Simulation summary

tetragonal Y-Pt-Ga compound YPt5Ga2 (space group I4/mmm, tetragonal) was studied in r2SCAN, where its volume per atom equals 16.0 A^3/atom.